Within HSE06 on r²SCAN+rVV10 geometries, a Pca2_1 Hf0.5Zr0.5O2 (001) slab in vacuum (2 cation layers) (polar axis c, Hf and Zr in alternate planes, in-plane lattice relaxed, with areas as cut, bare, faces named by its polarization as cut) (remark: not checked against measurements) is found to have a ΔE_bulk of the parent phase relative to the m-phase (P21/c) of 67.1 meV per cation.